Calculated properties

Task: estimate the r2SCAN meta-GGA result for SrCa2SiCl2 in Immm.
Answer: highest Γ-point phonon frequency of the simulation cell 308.1 1/cm

Q: What does r2SCAN meta-GGA give for CaPbSn2Te4 in P2/m?
A: The calculated density is 6.201 g/cm^3, the mean nearest-neighbour distance is 3.199 Å, the lattice parameter a is 7.881 Å, the unit cell dimension b is 4.542 Å, the c-axis lattice parameter is 7.891 Å and the angle between the a and c axes of the conventional cell is 109.4 deg.

Task: estimate the GGA-PBEsol result for CaPdAl6 in P4/mmm.
Answer: intrinsic resistivity at 300 K 12.1 μΩ cm

Q: What does HSE06 hybrid DFT give for Cd3SSe2 in P3m1?
A: The computed minimum direct band gap is 1.568 eV.

Task: estimate the TASK result for Ag2ScF5 in Immm (at 6 GPa).
Answer: computed band gap 3.05 eV

Q: What does r2SCAN meta-GGA give for zinc-blende CdSe in F-43m (-2% biaxial strain in the (110) plane) (remark: without LO-TO splitting)?
A: The highest phonon wavenumber at q = 0 (without LO–TO splitting) is 169 1/cm.
Experimentally, unstrained CdSe (zincblende, F-43m) has a zone-centre TO phonon of 169 cm⁻¹ (300 K).

Q: What does HISS give for Au5Ge in C2/m (remark: doubtful: it relaxed to a cell whose proportions differ from the given one's by over 8%)?
A: The cell volume per atom is 17.5 Å^3/atom.

Q: What does r²SCAN+rVV10 give for CrGa2O4 in P-3m1?
A: The cell volume per atom is 11.3 Å^3/atom.

Q: What does GGA-PBEsol give for La4Al3Ga in Cm?
A: The density of electronic states g(E) within roughly 0.4 eV on either side of the Fermi level is 1.191 states/eV per atom and the highest Γ-point phonon frequency of the simulation cell is 328.2 1/cm.

Q: What does GGA-PBEsol give for Sr3BeN2O in P4/mmm (remark: without LO-TO splitting)?
A: The highest phonon wavenumber at q = 0 (without LO–TO splitting) is 1201 1/cm.

Task: estimate the r2SCAN meta-GGA result for SrPdMg in P-6m2.
Answer: ρ0λ within the basal plane 15.05 10⁻¹⁶ Ω m² and ρ0 × λ (∥ c) 23.21 10⁻¹⁶ Ω m²

Q: What does GGA-PBEsol give for InGa5Al2As8 in R3m?
A: The cell volume per atom is 23.4 Å^3/atom.

Q: What does r2SCAN meta-GGA give for CaMgTe2 in R-3m?
A: The Debye characteristic temperature from elastic data is 262.6 K.

Task: estimate the DFT-LDA result for YAu2Si2 in I4/mmm.
Answer: lowest optical phonon frequency at Γ (imaginary shown as negative) 59.48 1/cm

Task: estimate the AM05 result for ScZn2SbS5O in P1.
Answer: effective mass of electrons 1.14 m0

Task: estimate the GGA-PBEsol result for Ba2CuAl in R3m.
Answer: computed band gap 0.00 eV

Task: estimate the HSE06 hybrid DFT result for SrSnS3 in C2/m (remark: without LO-TO splitting).
Answer: highest phonon wavenumber at q = 0 (without LO–TO splitting) 364 1/cm

Q: What does DFT-LDA give for stannite-type copper zinc tin sulphide (uniaxial strain ε = +1.5% along [100]) (remark: doubtful: the gap is so narrow that the bands may be crossed or inverted)?
A: The computed minimum direct band gap is 0.034 eV.

Q: What does r2SCAN meta-GGA give for WPd2 in Immm (remark: without LO-TO splitting)?
A: The highest phonon wavenumber at q = 0 (without LO–TO splitting) is 224 1/cm.

Task: estimate the optB88-vdW result for HfAg5 in P4/mmm (biaxial ε∥ = +1%, (001) plane) (remark: doubtful).
Answer: strain energy Es 1.187 meV atom⁻¹

Q: What does BLYP give for Y6Pd2LiZn3 in I4mm (on the lattice of Y6Pd2LiAg3)?
A: The computed band gap is 0.00 eV.

Task: estimate the SCAN result for In2Ga3P3Te3 in Pmm2.
Answer: density of electronic states g(E) within roughly 0.4 eV on either side of the Fermi level 0.065 states/eV per atom

Task: estimate the r2SCAN meta-GGA result for YHfNbO6 in P-31c.
Answer: E_f -3.48 eV/atom

Task: estimate the HSE06 hybrid DFT result for Au2GeSe2Te in Imm2.
Answer: E_f -0.07 eV/atom